Within MACE-MPA-0+D3(BJ) (machine-learned potential), Bi4As4Se8TeS3 (space group Pm) is found to have a mean atomic volume of 25.7 A^3/atom.
Li3Al2GaO6 (space group Cm) was studied in MACE-MPA-0 (machine-learned potential), where its bulk modulus B0 equals 85 GPa.
Cu3SnO4 (space group I4mm) was studied in DFT-LDA (remark: doubtful: it includes the strain energy of another functional's geometry), where its E_mix (ref. SnO and CuO, both P4/nmm) equals 53.26 meV atom⁻¹.
Bi on the vanadium site (Bi_{V}) (next to 6 Se) in Hf3V2Se9Te (space group P3m1) (1 in 6) was studied in vdW-DF-cx, where its DOS near EF (about ±0.4 eV) equals 0.370 states/eV per atom, its spin polarization near the Fermi level equals 62.27 %, its net magnetic moment of the simulation cell (spin only) equals 4.462 μB and its maximum local spin moment equals 1.355 μB.
Within GGA-PBEsol, Al2BP2As (space group P3m1) is found to have an electron effective mass m* of 0.34 m_0.
Within GGA-PBEsol, La5YIn6 (space group Immm) is found to have a mean atomic volume of 28.8 A^3/atom.
Within r²SCAN, Cu on the Hg site (CuHg) in CdHgZn2Se4 (space group Pm) (1 in 4) (remark: doubtful: the moment doesn't fit the electron count, so bands are partly filled on this k-mesh) is found to have a net magnetic moment of the simulation cell (spin only) of 0.852 μB and a maximum local spin moment of 0.256 μB.
Co4PtNi15 (space group P4/mmm) was studied in HSE, where its DOS near EF (about ±0.4 eV) equals 0.364 states/eV per atom, its spin polarization near the Fermi level equals -38.34 % and its maximum local spin moment equals 2.251 μB.
B on the Ge site (BGe) (site 2 of 3) in ordered Sn0.25Ge0.75Te (space group Pm) (1 in 12) was studied in HSE (remark: doubtful: it includes the strain energy of another functional's geometry), where its substitution energy equals 2.58 eV.
MoIr5 (space group Amm2) was studied in HSE, where its computed bandgap energy equals 0.00 eV.
A (100) film of CaIrP (about 8 Å thick (on the ordered crystal's own axes)) was studied in vdW-DF-C09, where its E_vac − EF equals 2.89 eV.
A neutral vacant P site (VP) (site 4 of 4) in Ga3AlN2P2 (space group P1) (32-atom cell, from the pure elements) was studied in PET-MAD-S 1.6 (machine-learned potential), where its energy of formation equals 2.16 eV.
Within HSE, a (100) slab of Ta3As (space group I-4) (12.9 Å film) is found to have an E_vac − EF of 3.59 eV.
InGa2P2Sb (space group Cm) was studied in HSE, where its unit-cell edge length a equals 13.59 Å, its b equals 4.120 Å, its lattice parameter c equals 5.843 Å, its calculated density equals 4.910 g/cm³, its ⟨dNN⟩ equals 2.442 Å and its lattice angle β of the conventional cell equals 115.1 degrees.
Fe2Pt5Ni3 (space group P4/mmm) was studied in GGA-PBEsol, where its DOS near EF (about ±0.4 eV) equals 1.252 states/eV per atom, its spin polarization near the Fermi level equals -28.21 % and its maximum local spin moment equals 2.910 μB.
AlInGe2O7 (space group Imma) was studied in HSE (remark: doubtful: the cell and its end members may not have kept one structure), where its E_mix (ref. In2Ge2O7 and Al2Ge2O7, both Fd-3m) equals -5.075 meV atom⁻¹.
Within r²SCAN, a (010) slab of Ru2CoNiGe4 (space group Cm) (5.6 Å film) is found to have a ⟨dNN⟩ of 2.359 Å, a geometric slab thickness excluding atomic radii of 4.903 Å and a minimum interatomic distance of 2.259 Å.
A (101) slab of CaMg5Y4 (space group P4/mmm) (11.1 Å film) was studied in HSE, where its E_vac − EF equals 3.13 eV.
Within PET-OMAD-S (machine-learned potential), GaB3N3P (space group P3m1) is found to have a mean atomic volume of 8.6 A^3/atom.
Within HSE06+D3, a 2D sheet of VNICl3 (space group P-1) (1 layer) is found to have a computed minimum direct energy gap of 2.585 eV.
In on the Sn site (InSn) in Pb3SnSe2Te2 (space group P4mm) (1 in 4) was studied in r2SCAN+SOC, where its computed energy separation between the highest filled and lowest empty states equals 0.000 eV.
ScSbSe2Te (space group Cm) was studied in PET-OMat-S+D3(BJ) (machine-learned potential) (remark: without LO-TO splitting), where its highest optical phonon frequency at Γ equals 253 cm-1.
Pb2CdO2Cl2 (space group C2/m) was studied in GW (G0W0 from PBE), where its computed bandgap energy equals 3.16 eV.
Al substituting for Si in Ba3SiO5 (space group P-43m) (1 in 4) was studied in r2SCAN+D4, where its substitution energy equals 2.62 eV.